Calculated properties

- HfSnO4 (space group I41/a): r2SCANh ΔEf -2.8 eV atom⁻¹
- CaIn2Te4 (space group I422, tetragonal): HSE06 calculated direct band gap 1.66 eV
- K2Ba4W2O11 (space group P1): r²SCAN average volume per atom 17 A^3/atom
- Sc2MnIr (space group Fm-3m, cubic): r²SCAN average volume per atom 18 A^3/atom
- SrMg(SO4)2 (space group C2/m, monoclinic): PBE average volume per atom 14 A^3/atom
- RbVWBr6 (space group P3m1): r²SCAN calculated density 4.34 g/cc, decomposition energy (negative if stable) 78 meV per atom, cohesive energy per atom 3.48 eV atom⁻¹
- Cs2CuBeF6 (space group Pc, monoclinic): r²SCAN calculated density 3.99 g/cc, decomposition energy (negative if stable) 38 meV per atom, cohesive energy per atom 4.27 eV atom⁻¹
- perovskite KNiF3 (space group Pm-3m, cubic): r2SCAN+U fit to orders spin-wave bandwidth (total-energy mapping method) 69 meV, Curie–Weiss temperature ΘCW from exchange parameters fitted to magnetic orderings -290 K, magnon velocity vm by energy-mapping analysis 24.4 km/s, mean-field T_N from exchange constants fitted to magnetic orderings 270 K; vs observed: Curie-Weiss temperature -851 K (fit above 650 K)
- Cs2NiSb2 (space group I4/m, tetragonal): r²SCAN ΔEf -0.4 eV atom⁻¹
- SrEu(CO3)2 (space group Pmm2, orthorhombic): r²SCAN calculated density 5.16 g/cc, decomposition energy (negative if stable) 90 meV per atom, cohesive energy per atom 5.96 eV atom⁻¹
- SmRu3B2 (space group P6/mmm, hexagonal): r²SCAN calculated density 9.92 g/cc, decomposition energy (negative if stable) 23 meV per atom, DOS at the Fermi level 0.61 per eV per atom
- V2FeB7 (space group R-3m, rhombohedral): PBE calculated density 5.06 g/cc, decomposition energy (negative if stable) 34 meV per atom, cohesive energy per atom 6.45 eV atom⁻¹, DOS at the Fermi level 0.32 per eV per atom
- Ra2Sn (space group Pnma, orthorhombic): r²SCAN average volume per atom 49 A^3/atom
- V7Al3 (space group Cm): r²SCAN maximum local moment m_max 1.85 μ_B, spontaneous magnetization 0.00 T, abs((N_↑ − N_↓)/(N_↑ + N_↓)) at EF 0.0 %
- NaLaS2 (space group P-3m1, trigonal): r2SCAN+rVV10 average volume per atom 26 A^3/atom
- Li(NH3)I (space group Cmc21, orthorhombic): optB86b-vdW calculated density 2.61 g/cc, decomposition energy (negative if stable) -55 meV per atom